First-principles data

With GGA-PBE, we obtain for trigonal Pt<sub>2</sub>GaAl<sub>2</sub> in P-3m1 a heat of formation of -0.85 eV per atom.
With r²SCAN, we obtain for tetragonal MgNi<sub>2</sub>H<sub>3</sub> in I4/mmm a heat of formation of -0.19 eV per atom.
With r²SCAN, we obtain for monoclinic K<sub>5</sub>Na<sub>5</sub>Ga<sub>2</sub>O<sub>8</sub> in Cm a heat of formation of -1.60 eV per atom.
With GGA-PBEsol, we obtain for ScTiB2Cl2 in P3m1 a heat of formation of -1.43 eV per atom.